First-principles data

compound & case & method & remark & initial-state chemical shift of the Zn 1s binding energy from its mean in the defect-free film [eV] & Zn 1s BE shift (initial state only, same atom, defective minus pristine) [eV] \\
\hline
amorphous InGaZnO4 & Zn atom (bonded to 4 O; 2.39 Å from the defect) at interstitial H (charge +1; as a hydroxyl; nearest metals Zn at 2.2 Å, Zn at 2.4 Å, In at 2.5 Å, Ga at 2.7 Å and Ga at 2.8 Å) & r2SCAN meta-GGA & not checked against measurements; a learned potential made the glass; without the cell's charged background, about 0.2 eV higher per unit of positive charge; with the core hole its sign may differ & 0.09 & -0.18 \\